* amorphous lanthanum-silicon-oxygen (18.2 at.% La, 18.2 at.% Si and 63.6 at.% O), Ag_i, mean over sites, Fermi level at the valence band's top, against fcc Ag: r2SCAN (remark: the same calculation in HSE06 failed its lab check; a learned potential made the glass) E_form for charge state +3 -1.64 eV, E_form for charge state +2 -0.97 eV, E_form for charge state +1 -0.66 eV, E_form for charge state 0 2.95 eV, E_form for charge state -1 6.10 eV
* amorphous indium-gallium-zinc-oxygen (14.3 at.% In, 14.3 at.% Ga, 14.3 at.% Zn and 57.1 at.% O), Mo_In, mean over sites, Fermi level at the valence band's top, against bcc Mo and tetragonal In: r2SCAN (remark: the same calculation in HSE06 failed its lab check; a learned potential made the glass; only 2 of 6 sites gave a value) E_form for charge state 0 0.99 eV
* amorphous TiO2, interstitial Pt, mean over sites, Fermi level at the valence band's top, against fcc Pt: r2SCAN (remark: the same calculation in HSE06 failed its lab check; a learned potential made the glass) E_form for charge state +4 -3.61 eV, E_form for charge state +3 -2.73 eV, E_form for charge state +2 -1.86 eV, E_form for charge state +1 0.73 eV, E_form for charge state 0 2.52 eV, E_form for charge state -1 5.44 eV
* amorphous ZrO2, Fe on Zr's site, mean over sites, Fermi level at the valence band's top, against bcc Fe and ω-Zr: r2SCAN (remark: the same calculation in HSE06 failed its lab check; a learned potential made the glass) E_form for charge state 0 7.57 eV, E_form for charge state -1 8.54 eV, E_form for charge state -2 11.37 eV, E_form for charge state -3 15.48 eV
* amorphous Nb2O5, interstitial Ni, mean over sites, Fermi level at the valence band's top, against fcc Ni: r2SCAN (remark: the same calculation in HSE06 failed its lab check; a learned potential made the glass) E_form for charge state +4 -5.30 eV
* amorphous lanthanum-oxygen (40 at.% La and 60 at.% O), Cu_La, mean over sites, Fermi level at the valence band's top, against fcc Cu and double hcp La: r2SCAN (remark: the same calculation in HSE06 failed its lab check; a learned potential made the glass) E_form for charge state -1 8.29 eV, E_form for charge state -2 9.75 eV
* amorphous aluminum-nitrogen-oxygen (42.9 at.% Al, 14.3 at.% N and 42.9 at.% O), V_N, mean over sites, Fermi level at the valence band's top, against N2 molecules: HSE06 (remark: this method failed its lab check in oxides; a learned potential made the glass) E_form for charge state +3 -4.98 eV